When Hf2ZrTiN4 (P-6m2) is calculated with hybrid DFT (HSE06), the volume is 11.1 Å³/atom.
When Mg2NiGa3 (Pmm2) is calculated with DFT (r2SCAN), the volume is 16.6 Å³/atom.
We ran HSE06+D3(BJ) on Sn3Al2SiO11 (P1, No. 1) and found that its volume is 14.1 Å³/atom.
We ran DFT (r2SCAN) on Cu2GeS2Te (Imm2, No. 44) (-2% [010] uniaxial strain) and found that its volume is 20.7 Å³/atom.